{"compound": "Ba4SbTe2I", "space_group": "I4/mmm", "method": "vdW-DF-cx", "volume per atom [Å³/atom]": 43}